First-principles data

CdBaNaSb (P4/nmm) / MS-PBEl / volume per atom: 33.4 A^3/atom
InFe3 (P6_3/mmc) / SevenNet-0 (machine-learned potential) / volume per atom: 14.3 A^3/atom
Hg3RbK2Bi2 (P3m1) / r2SCAN meta-GGA / theoretical energy band gap: 0.00 eV
MnB4 (Pnnm), +1.5% uniaxial strain along [001] / v2-sregTM / electronic density of states near the Fermi level (within about 0.2 eV): 0.127 states/eV per atom / spin polarization P close to the Fermi level: -28.48 % / maximum atom-resolved spin moment: 0.625 μB
InU (P4/mmm) / HSE06 hybrid DFT (remark: doubtful: it relaxed to a cell whose proportions differ from the given one's by over 8%) / enthalpy of formation: -0.10 eV/atom
AgSe2O5 (C2/c) / SevenNet-l3i5+D3(BJ) (machine-learned potential) / enthalpy of formation: -0.60 eV/atom
low-temperature monoclinic BaBiO3 (P21/c) / r2SCAN meta-GGA / length of lattice vector a: 6.201 angstrom / unit-cell parameter b: 6.162 angstrom / c-axis length: 10.66 angstrom / ρ: 7.879 g/cm3 / average nearest-neighbour interatomic distance: 2.264 angstrom / conventional unit cell angle β: 125.3 ° [expt.: BaBiO3 (orthorhombic): density 7.88 g/cm³]
Al3N2As (Cmc2_1), (001) biaxial strain, ε_∥ = +2.25%, ε_⊥ = 0 / r2SCAN meta-GGA / energy difference ΔE with respect to the unstrained lattice: 14.97 meV atom⁻¹ / ⟨σ_∥⟩ (tension positive): 7.681 GPa
Ni3CoBaO8 (R-3m) / r2SCAN meta-GGA (remark: without LO-TO splitting) / highest optical phonon frequency at Γ: 631 cm-1
CoPd2Sc (P4/mmm) / MACE-MPA-0 (machine-learned potential) / volume per atom: 15.3 A^3/atom
In3MnSr (Pm-3m), under uniaxial strain of +2% in the [001] direction, other dimensions fixed / DFT (PBEsol) / magnetization M: 0.00 μ_B/atom
C12F8AuN5O3 (C2) / rVV10 / lowest zone-center optical phonon frequency (negative if imaginary): 29.70 cm-1